Computed values

Calculations on the band of the Si-H stretch of SiH2 bonded to Cl and Ge (2 modes per cell) at the reacting site before the step SiH2Cl* → SiH* + HCl(g) (at two bonded surface atoms (Ge-SiH2Cl and Ge-H)) on Si(110) surface with all other sites capped by H (1.3 nm² cell) with r2SCAN+rVV10 yield an intensity-weighted mean harmonic frequency of 2230 1/cm, an anharmonic frequency (Morse estimate) of 2153 1/cm and a harmonic frequency of the deuterated isotopologue (D replacing H) of 1605 1/cm.